a-Al2O3 (7.2 OH/nm²), MoO2Br2 adsorbed on a full inhibitor layer of (dimethylamino)trimethylsilane (bound by SiMe3(NMe2) + H* → SiC3H9* + C2H7N; 2.7 per nm²), less one molecule per cell,, 1.11 nm² of surface per supercell by transition-state theory on ωB97M-V//r2SCAN+rVV10 (remark: not checked against measurements; one patch of a glass that a learned potential made; the slab has a lower form; with estimated vibrations) => kB T² d ln k_des/dT for molecular desorption at 400 °C 1.43 eV, lg(k_des/s⁻¹), molecular desorption, T = 250 °C 3.6, lg(k_des/s⁻¹), molecular desorption, T = 400 °C 6.7, lg(k_des/s⁻¹), molecular desorption, T = 550 °C 8.6
Cu2O(100) model of the Cu native oxide, with 5.6 bridging OH sites per nm², reaction HfCl4 → HfCl3* + Cl* at a full inhibitor layer of (dimethylamino)trimethylsilane (bound by SiMe3(NMe2) + H* → SiC3H9* + C2H7N; 2.8 per nm²), surface cell area 1.43 nm², p = 10 Pa by transition-state theory on rev-vdW-DF2//r2SCAN+rVV10 (remark: not checked against measurements; a product has no bond to the surface, and might desorb; a surface atom is drawn up, over an unknown barrier; with estimated vibrations) => log10 of the site-normalised net rate (s⁻¹) at 150 °C, parallel reactions not considered -14.5, log10 of the site-normalised net rate (s⁻¹) at 250 °C, parallel reactions not considered -12.0, log10 of the site-normalised net rate (s⁻¹) at 350 °C, parallel reactions not considered -10.4
V_O defect in amorphous InGaZnO4, structure 7, 168 atoms per cell, EF = EC, μ = ½E(O2) by DD-PBE0 (remark: a learned potential made the glass; not checked against measurements; corrected for the glass's own relaxation) => ΔEf(min) + ΔEm(long-range) for charge state +2 4.21 eV
surface-bound SiBrI2 on silicon-terminated C54-TiSi2(111) by RPBE//rev-vdW-DF2 (remark: the same calculation in rev-vdW-DF2 missed its lab check) => reaction energy of formation from gaseous HBr, SiH4, HI and H2 -2.10 eV
one H sitting in an O vacancy of amorphous In-Zn oxide having In:Zn = 1:3 by HISS (remark: a learned potential made the glass; not checked against measurements; leaves out levels buried in the valence band; some of its traps are shallow in r2SCAN, and may ionise in a larger cell) => site-to-site spread (SD) of the occupied defect Kohn-Sham eigenvalue, charge state -1 0.32 eV
MoOBr2 adsorbed on Mo(110) precovered with 8.9 C per nm², 1.12 nm² cell by rev-vdW-DF2 (remark: this method missed its lab check on clean surfaces; the surface itself rearranges; the layer rearranges into a higher form than its reference, and a lower one may exist; an adsorbed state may be short-lived; the layer has a lower arrangement that the search missed; may include a further rebuilding of the surface) => binding energy to the surface (negative if bound) -6.20 eV
a-In–Ga–Zn–O with cation ratio In:Ga:Zn = 5:1:3, O atom (bonded to 2 In and 2 Zn; 2.79 Å from the defect) at an O vacancy (charge 0; the missing O was bonded to 4 In; nearest metals In at 1.8 Å, In at 2.2 Å, In at 2.3 Å, In at 2.5 Å and In at 3.7 Å) by HSE06 on r2SCAN geometries (remark: such values missed their lab check; a learned potential made the glass) => ¹⁷O C_Q -3.20 MHz
hydroxylated MgO(111), with 13.1 bridging OH per nm², 0.92 nm² cell by r2SCAN+rVV10 => valence band edge of the top half of the slab, referenced to the vacuum level -3.83 eV, LUMO level of the upper half of the slab relative to vacuum -0.58 eV
dissociation of adsorbed Nb(CH3O)3 into adsorbed Nb(CH3O)2 and CH3O on the Si-terminated NbSi2(10-12) surface by harmonic transition-state theory on rev-vdW-DF2 (remark: this method missed its lab check on barriers; the surface itself rearranges) => base-10 logarithm of the forward reaction rate constant in s⁻¹ at 200 °C 10.2, base-10 logarithm of the forward reaction rate constant in s⁻¹ at 300 °C 10.7, base-10 logarithm of the forward reaction rate constant in s⁻¹ at 400 °C 11.0, log10 of the reverse rate constant in s⁻¹ at 300 °C, per site at unit coverages 6.3
a-SiO2 (4.1 OH/nm²), reaction [CH3O3S]* + MoCl5 → Cl* + [CH3O3S]MoCl4 at a full inhibitor layer of methanesulfonic acid (bound by MeSO3H + OH* → CH3SO3* + H2O; 3.4 per nm²), less one molecule per cell,, surface cell area 1.45 nm², p = 10 Pa by transition-state theory on r2SCAN+rVV10 (remark: not checked against measurements; a higher saddle may lie on the way; from a constrained structure, not a true saddle; one patch of a glass that a learned potential made; the slab has a lower form; with estimated vibrations) => log10 of the site-normalised net rate (s⁻¹) at 250 °C, parallel reactions not considered -5.4, log10 of the site-normalised net rate (s⁻¹) at 400 °C, parallel reactions not considered -4.5, log10 of the site-normalised net rate (s⁻¹) at 550 °C, parallel reactions not considered -3.8
H2 on Al-terminated theta-phase CuAl2(001) with a preadsorbed N(CH3)2 density of 4.8 × 10¹⁴ cm⁻², slab area 1.46 × 10⁻¹⁴ cm² per cell by r2SCAN+rVV10//rev-vdW-DF2 (remark: the same calculation in rev-vdW-DF2 missed its lab check on clean surfaces; the surface itself rearranges; the search may have missed a lower arrangement of the layer) => binding energy to the surface (negative if bound) -0.04 eV, coverage-induced change in adsorption energy from the clean surface (positive if weaker) 0.00 eV
CH2C(O)CHC(CH2)O(ads) on CO-precovered Rh(111) with a CO areal density of 6.0 × 10^14 cm⁻², slab area 1.01 × 10⁻¹⁴ cm² per cell by rev-vdW-DF2 => closest C(ads)–Rh(surf) contact 2.13 angstrom, closest O(ads)–Rh(surf) contact 2.05 angstrom, longest C-C bond length in the adsorbate 1.47 angstrom, max. C-O bond length (adsorbate) 1.32 angstrom
gaseous ZnCl2(NHMe2)⁺, doublet, in loosely held pieces, cation of: dichloro(dimethylamine)zinc by ωB97X-D3(BJ) => minimum interatomic separation between Zn and Cl 2.064 angstrom, internuclear separation R(Zn–N) 4.931 angstrom
amorphous Ga2O3, O atom (bonded to 3 Ga; 3.25 Å from the defect) at an O vacancy (charge +2; the missing O was bonded to 3 Ga; nearest metals Ga at 2.4 Å, Ga at 2.4 Å, Ga at 3.0 Å, Ga at 3.2 Å and Ga at 3.5 Å) by LAK on r2SCAN geometries (remark: such values missed their lab check; a learned potential made the glass; includes a lasting rearrangement of the glass) => ¹⁷O C_Q 5.23 MHz
the reaction CH3CH* → CH3C* + H* on Mo/N-terminated β-Mo2N(001) by optB88-vdW//rev-vdW-DF2 (remark: the same calculation in rev-vdW-DF2 missed its lab check) => activation energy from the adsorbed reactant 0.05 eV
a-In–Ga–Zn–O with cation ratio In:Ga:Zn = 1:1:2, O atom (bonded to 2 In and 2 Zn; 2.62 Å from the defect) at an O vacancy holding two H (charge +2; as one H on metal and a hydroxyl; the missing O was bonded to 3 In and 1 Zn; nearest metals Zn at 1.9 Å, In at 2.0 Å, In at 2.3 Å, In at 2.9 Å and Zn at 3.7 Å) by r2SCAN (remark: not checked against measurements; a learned potential made the glass; without the cell's charged background, about 0.2 eV higher per unit of positive charge; with the core hole its sign may differ) => O 1s binding energy shift in the initial-state approximation, relative to the O mean in the pristine film 0.72 eV, initial-state contribution to the O 1s binding energy shift, referenced to the same atom with no defect present 0.31 eV
the gas-phase dissociative ionization e⁻ + CH2FCHF → CH2FCH⁺ (rearranged) + F + 2 e⁻, parent molecule: 1,2-difluoroethyl radical by CCSD(T)//ωB97X-D3(BJ) (remark: not checked against measurements) => thermodynamic energy threshold E_thr at 0 K 12.18 eV
ruthenium aluminide in Pm-3m, No. 221, step along [1-11] on the (110) surface, stepped (5 4 -1) face without reconstruction, monolayer steps, 10.9 Å terrace width, mean of the 10-coordinate Al atoms counting bonds up to 3.09 Å by PBEsol => outward displacement from the bulk position normal to the vicinal surface -0.01 angstrom, mean bond strain with respect to the bulk crystal -0.2 %
ruthenium in P6_3/mmc, No. 194, constant hydrostatic P = 4 GPa, tension ∥ [0001], other σij relaxed, σ and ε referenced to the state under P alone by r2SCAN (remark: past the first instability in r2SCAN) => strain enthalpy at 10% tensile strain 208.4 meV atom⁻¹, strain enthalpy at 12.5% tensile strain 307.3 meV atom⁻¹, strain enthalpy at 15% tensile strain 414.8 meV atom⁻¹, strain enthalpy at 17.5% tensile strain 525.2 meV atom⁻¹, strain enthalpy at 20% tensile strain 634.5 meV atom⁻¹, strain enthalpy at 22.5% tensile strain 741.4 meV atom⁻¹
the 180° domain wall on (10-10) in wurtzite InN, the zigzag inversion boundary IDB*, at -4% biaxial strain across the polar axis by r2SCAN+rVV10 (remark: one structure has almost no gap) => average length of the bonds formed by In within a ferroelectric domain 2.125 angstrom, mean bond distance around In atoms at the domain wall 2.115 angstrom, mean bond length about In atoms at the energy maximum along the wall-migration path 2.099 angstrom
single Zn atom on free-standing graphene with an O-doped divacancy (4 rim C atoms replaced by O), TS for passing through the sheet by r2SCAN+rVV10 (remark: the spin state depends on the k-mesh) => μ_Zn (Hirshfeld) 0.12 μB, net spin magnetization 0.65 μB
gas-phase reaction Ru(C6H6)(dmbd) → Ru(C6H6) + dmbd, dmbd: 2,3-dimethylbutadiene by a collision-limit estimate on ωB97M-V//PBE0-D3(BJ) (remark: not checked against measurements; unsure, as CCSD(T) disagrees) => maximum possible log10 k∞ at 200 °C, k∞ in s⁻¹ -17.1, maximum possible log10 k∞ at 300 °C, k∞ in s⁻¹ -10.7, maximum possible log10 k∞ at 400 °C, k∞ in s⁻¹ -6.2
Ir3LaB2 in P6/mmm, No. 191, r2SCAN-optimized geometry by PBEsol => Sharvin conductance per unit area through the (0001) plane 0.614 ×10¹⁵ S/m², Sharvin conductance per unit area through the (10-10) plane 0.367 ×10¹⁵ S/m², Sharvin conductance per unit area through the (11-20) plane 0.369 ×10¹⁵ S/m², Sharvin conductance per unit area through the (10-11) plane 0.565 ×10¹⁵ S/m²
H–Si(111) (one Si–H bond per surface Si), band of the antisymmetric C-H stretch of CH3 bonded to N (6 modes per cell) at the reacting site after the step Si-H* + Hf(NEtMe)4 → Si-Hf(NEtMe)3* + HNEtMe, computational cell 1.2 nm² in area by r2SCAN+rVV10 (remark: the product may have lower forms) => harmonic wavenumber of the lowest mode in the band 2998 1/cm, highest harmonic frequency in the band 3020 1/cm, harmonic vibrational frequency for an electric field normal to the surface 3002 1/cm, infrared absorption wavenumber (harmonic approx., in-plane field) 3015 1/cm